{"formula": "Ir3Pt on a HfO2 substrate", "xc": "DFT (r2SCAN)", "remark": "a learned potential made the glass", "work function of the parted electrode [eV]": 5.220, "unrelaxed work of separation [J/m²]": 1.863}
{"formula": "crystalline W3VN4 on an Al2O3 substrate, with 7 interfacial O atoms per nm²", "xc": "DFT (r2SCAN)", "remark": "a learned potential made the glass", "work function of the parted electrode [eV]": 6.213}
{"formula": "largely disordered PtTi on amorphous HfO2", "xc": "DFT (r2SCAN)", "remark": "a learned potential made the glass", "work function of the parted electrode [eV]": 3.864, "unrelaxed work of separation [J/m²]": 4.682}
{"formula": "crystalline NiRu on a HfO2 substrate, with 2 interfacial O atoms per nm²", "xc": "DFT (r2SCAN)", "remark": "a learned potential made the glass", "work function of the parted electrode [eV]": 5.503, "unrelaxed work of separation [J/m²]": 1.990}
{"formula": "Y3Ag on an Al2O3 substrate", "xc": "DFT (r2SCAN)", "remark": "a learned potential made the glass", "work function of the parted electrode [eV]": 3.026}
{"formula": "crystalline Nb3ScC4 on a HfO2 substrate, with 2 interfacial O atoms per nm²", "xc": "DFT (r2SCAN)", "remark": "a learned potential made the glass", "work function of the parted electrode [eV]": 4.686, "unrelaxed work of separation [J/m²]": 3.581}
{"formula": "Tl3Ni on amorphous Al2O3", "xc": "DFT (r2SCAN)", "remark": "a learned potential made the glass", "work function of the parted electrode [eV]": 3.462, "unrelaxed work of separation [J/m²]": 0.355}
{"formula": "crystalline TaTiN2 on amorphous ZrO2", "xc": "DFT (r2SCAN)", "remark": "a learned potential made the glass", "work function of the parted electrode [eV]": 2.879, "unrelaxed work of separation [J/m²]": 2.390}